DFT results

compound; symmetry; system; functional; substitution energy E_sub [eV]
tetragonal KCuO; I4/mmm; Rb atom occupying a K lattice site, 1 in every 12 substituted; DFT-r2SCAN; 0.12